Calculated properties

1. Ga3P2As(010) surface (Imm2), t_film = 11.8 Å: PBE ionization potential (IP) 5.11 eV
2. Hf2CSn MAX phase, Sb_Sn, sublattice concentration 1/8: r2SCAN N(E) within ~0.4 eV of E_F 0.340 states/eV per atom
3. HfSSe (P3m1), two-dimensional (2D) nanosheet, number of layers: 3: PBE ionization potential (IP) 5.69 eV
4. YInAl2O6 (Imm2): PBEsol cell volume per atom 10.1 Å3/atom
5. L12-ordered Cu3Ag: PET-MAD-S 1.6 (machine-learned potential) cell volume per atom 13.0 Å3/atom
6. 1T-HfS2 (P-3m1), two-dimensional (2D) nanosheet, thickness 1 layer: LDA CBM depth below vacuum 5.39 eV
7. AuSn2Sb2 (Aea2): PET-OMat-S (machine-learned potential) cell volume per atom 26.8 Å3/atom
8. Hf3C2N(001) surface (I4/mmm), t_film = 13.7 Å: PBE vacuum work function 3.13 eV